Computed values

Task: estimate the r2SCAN+D3(BJ)-ATM result for the (001) surface of HfGaAl [P4/nmm] (14.0 Å film).
Answer: near-Fermi-level density of states (DOS, window half-width ≈ 0.2 eV) 0.509 states/eV per atom

Q: What does HISS+SOC give for a (10-10) film of YRhZn (about 12 Å thick (on the ordered crystal's own axes), with Co for the outermost Rh)?
A: The near-Fermi-level density of states (DOS, window half-width ≈ 0.2 eV) is 0.317 states/eV per atom.

Task: estimate the HSE06 result for a neutral cobalt self-interstitial in Co<sub>2</sub>Al<sub>2</sub>Ge [P-3m1, No. 164] (30-atom cell, from the pure elements) (remark: doubtful: it includes the strain energy of another functional's geometry).
Answer: formation energy -1.3 eV

Q: What does MACE-MPA-0 (machine-learned potential) give for Y<sub>5</sub>Ga<sub>2</sub>Ge<sub>2</sub> [Cm, No. 8]?
A: The polycrystalline shear wave velocity is 2.794 km/s and the Θ<sub>D</sub> (elastic) is 317.7 K.

Task: estimate the r2SCAN result for a neutral Sr vacancy (site 1 of 2) in Sr3VN3 [Cmcm] (28-atom cell).
Answer: average nearest-neighbor outward relaxation at the defect site 0.148 angstrom and largest atomic shift in the host crystal 0.231 angstrom

Q: What does rVV10 give for the Li<sub>2</sub>MgIn(110) surface [Fm-3m, No. 225] (14.1 Å film)?
A: The work function Φ is 3.9 eV.

Q: What does HSE03 give for the (010) surface of YScFe2CGe2 [Cm] (5.8 Å film)?
A: The theoretical VBM–CBM gap is 0.0 eV.

Task: estimate the r2SCAN+SOC result for zirconium-site hafnium in ZrRuNiIn [F-43m, No. 216] (1 in 8).
Answer: substitution energy E<sub>sub</sub> -0.1 eV

Q: What does vdW-DF2 give for the NbV<sub>4</sub>W<sub>5</sub>(110) surface [P4/mmm, No. 123] (6.5 Å film) (remark: doubtful: it includes the strain energy of another functional's geometry)?
A: The E<sub>surf</sub> is 2.4 J m-2.

Q: What does r2SCAN give for hafnium-site niobium in HfRu<sub>2</sub>FeC [P2/m, No. 10] (1 in 6)?
A: The lattice parameter along the a axis is 3.828 angstrom, the lattice parameter b is 4.049 angstrom, the lattice constant c is 4.049 angstrom, the mean distance between the dopant and its 12 nearest neighbours is 2.771 angstrom and the change in average atomic volume is -0.432 %.

Q: What does r2SCAN give for Zr substituting for Sc (5-fold site) in Sc5Te3 [P63/mcm] (1 in 20)?
A: The lattice parameter along the a axis is 8.524 angstrom, the lattice constant c is 5.781 angstrom, the mean distance between the dopant and its 5 nearest neighbours is 2.980 angstrom and the change in average atomic volume is -0.171 %.

Task: estimate the HISS result for the TaNbW<sub>2</sub>(110) surface [Fm-3m, No. 225] (11.3 Å film).
Answer: near-Fermi-level density of states (DOS, window half-width ≈ 0.2 eV) 0.663 states/eV per atom